Calculated properties

crystal  space group  case  lab value  functional  remark  result
LuAP perovskite  -  face: (0 0 1)  -  a search for surface states (r2SCAN)  may differ on a face or cut of like energy  calculated energy range of the band gap covered by surface states 2.65 eV; calculated in-gap extent of occupied surface states above the bulk VBM 0.21 eV; calculated intrusion of empty surface bands into the bulk gap 2.43 eV
brownmillerite-type In2Sr2O5  -  -  -  hybrid DFT (HSE06)  -  calculated direct gap Eg^dir 2.31 eV
Mg2BN2Br  C2/c  -  Mg2BN2Br (monoclinic): density 3.004 g/cm³ (powder, X-ray density)  DFT (r2SCAN)  -  mass density 3.01 g/cm³; ΔE vs. competing phases 0 meV/atom; cohesive energy Ec 4.69 eV per atom
Rb2Ir3O8  C2/m  -  -  DFT (r2SCAN)  -  maximum local moment m_max 0.53 μB; saturation magnetic polarisation Js 0.00 T
CdPo  F-43m  -  -  r2SCAN+rVV10  -  (001) surface energy (lowest-energy termination) 0.343 J/m^2
AgNa15Rb8Sb8Se32  I-4  -  -  HSEsol  -  average volume per atom 31.1 Å^3/atom
Cd2SnO4 (cadmium orthostannate)  Pbam  neutral oxygen monovacancy  -  DFT (r2SCAN)  -  change in net spin moment caused by a single vacancy 0.00 μB
(112) MnCu4Te4 surface  I-42m  -  -  r2SCAN+rVV10  -  surface energy σ 0.40 J/m^2
(10-11) Mo3CsCl7 surface  P-31c  -  -  r2SCAN+rVV10  -  surface energy σ 0.21 J/m^2
MnAg8As7Se16  P-1  -  -  r2SCANh  -  mass density 6.10 g/cm³; ΔE vs. competing phases 70 meV/atom
Rh31Ta  Pm-3m  -  -  DFT (r2SCAN)  -  average volume per atom 13.8 Å^3/atom
Al4YCa  F-43m  start: r²SCAN  -  G₀W₀@r2SCAN  -  quasiparticle residue ZF at the Fermi surface in G₀W₀ starting from r2SCAN 0.72; G0W0/r2SCAN relative band narrowing at EF 0.00 %; r2SCAN+G0W0 occupied QP bandwidth 9.24 eV